Computed values

According to PBEsol+D3, InSbSe (Pm) (remark: doubtful: it includes the strain energy of another functional's geometry) has a ΔHf of -0.27 eV/atom. At the HSE06 level, the orthorhombic Au3In3Sn2 (110) surface (Pmm2) (9.5 Å film) shows a D(E) averaged from about 0.2 eV below to about 0.2 eV above EF of 0.313 states/eV per atom.